With transition-state theory on ωB97M-V//r2SCAN+rVV10, we obtain for H2 adsorbed on methylated amorphous SiO2 (a model of SiOCH), with 2.8 Si-CH3 and 1.4 OH per nm², carrying the product of O-H* + Ru(dmbd)(CO)3 → O-Ru(CO)3(dmbd·H)* (cell footprint 1.45 nm²) (remark: not checked against measurements; one patch of a glass that a learned potential made; the slab may have a lower form) a log10 of the molecular desorption rate constant in s⁻¹ at 150 °C of 12.7, a log10 of the molecular desorption rate constant in s⁻¹ at 250 °C of 12.7, a log10 of the molecular desorption rate constant in s⁻¹ at 350 °C of 12.7 and a log10 of the molecular desorption rate constant in s⁻¹ at 450 °C of 12.6.